With r²SCAN+rVV10, we obtain for Ga$_4$N$_2$PSb (space group Cm, No. 8) a density of states within about 0.2 eV of the Fermi energy of 0.129 states/eV per atom.

With vdW-DF-cx, we obtain for SrAgO2 (space group Cmmm) a density of states within about 0.2 eV of the Fermi energy of 0.199 states/eV per atom.

With r²SCAN+rVV10, we obtain for GeMnSe$_4$ (space group C2/m, No. 12) a density of states within about 0.2 eV of the Fermi energy of 0.219 states/eV per atom, a DOS spin polarization near E$_F$ of 18.09 %, a VRH shear modulus G of 19.19 GPa, an E$_{VRH}$ of 48.98 GPa, a highest spin moment of any atom of 3.259 μ_B and a Poisson's ratio (Voigt–Reuss–Hill average) of 0.276.

With HSE06, we obtain for Ag$_2$Ca$_2$PbSn$_3$ (space group Cm, No. 8) (at 0.5 GPa) a density of states within about 0.2 eV of the Fermi energy of 0.289 states/eV per atom.

Calculations on C$_2$SnZnZr$_4$ (space group P$\bar{6}$m2, No. 187) (at the lattice parameters of Ta$_4$ZnSnC$_2$) with r²SCAN yield a density of states within about 0.2 eV of the Fermi energy of 0.572 states/eV per atom.

Calculations on MoRh3Co2 (space group P-6m2) with r²SCAN yield a density of states within about 0.2 eV of the Fermi energy of 0.744 states/eV per atom, a DOS spin polarization near E$_F$ of -29.37 % and a highest spin moment of any atom of 2.058 μ_B.

Calculations on RuSn$_2$ (space group Fm$\bar{3}$m, No. 225) with HSE12s yield a density of states within about 0.2 eV of the Fermi energy of 0.626 states/eV per atom, an average electron speed at the Fermi level of 7.199 10⁵ m/s, a VRH shear modulus G of 31.60 GPa, an E$_{VRH}$ of 87.56 GPa, a c$_{11}$ of 172.5 GPa and a c$_{12}$ of 104.8 GPa.

Calculations on Rh$_7$Zn (space group Fm$\bar{3}$m, No. 225) with HSE06 (remark: doubtful: the k-mesh, or the interpolation on it, may be too coarse) yield a density of states within about 0.2 eV of the Fermi energy of 0.636 states/eV per atom.

Calculations on PdTaF6 (space group Fm-3m) (at 2 GPa) with optB88-vdW (remark: doubtful: the average over energy may be far from the value at the Fermi level itself, and can even change the other way) yield a density of states within about 0.2 eV of the Fermi energy of 1.016 states/eV per atom.

Calculations on Ta3Ag (space group Cmmm) (at 8 GPa) with PBEsol yield a density of states within about 0.2 eV of the Fermi energy of 0.746 states/eV per atom and an average electron speed at the Fermi level of 4.288 10⁵ m/s.

Calculations on BaCuSi2 (space group Cmcm) with PBEsol yield a density of states within about 0.2 eV of the Fermi energy of 0.463 states/eV per atom, a VRH shear modulus G of 43.57 GPa, an E$_{VRH}$ of 108.5 GPa, a Poisson's ratio (Voigt–Reuss–Hill average) of 0.245, a polycrystalline longitudinal sound velocity of 4.973 km/s and a speed of sound (shear waves, polycrystal) of 2.891 km/s.

With BEEF-vdW, we obtain for Al$_2$Hf$_2$Ni$_3$Pd (space group P3m1, No. 156) (-1.5% strain along the [11$\bar{2}$0] axis, no transverse cell relaxation) a density of states within about 0.2 eV of the Fermi energy of 0.594 states/eV per atom.

With revTPSS, we obtain for Ti3CoPt2Si3 (space group P3m1) (+2% biaxial strain in the (0001) plane) a density of states within about 0.2 eV of the Fermi energy of 0.629 states/eV per atom.

With r²SCAN+rVV10, we obtain for SiSnTe$_3$ (space group P$\bar{3}$1m, No. 162) (+0.75% (0001) biaxial strain) a density of states within about 0.2 eV of the Fermi energy of 0.393 states/eV per atom, a total energy per atom referenced to zero strain of 0.776 meV/atom and an avg. in-plane stress (+ = tension) of 0.546 GPa.

With rSCAN, we obtain for cubic NV (at 4 GPa) a density of states within about 0.2 eV of the Fermi energy of 0.791 states/eV per atom and an average electron speed at the Fermi level of 4.544 10⁵ m/s.

With PBEsol, we obtain for CaRhSe3 (space group Cmcm, #63) a density of states within about 0.2 eV of the Fermi energy of 0.460 states/eV per atom.